Simulation summary

With optPBE-vdW, we obtain for Cu substituting for Zn (site 6 of 7) in ordered Cd₀.₁₂₅Zn₀.₈₇₅Te (space group Cm, #8) (1 of 21 replaced) a calculated widest gap in the density of states around E_F of 0.756 eV and a calculated energy gap between occupied and unoccupied states of 0.000 eV.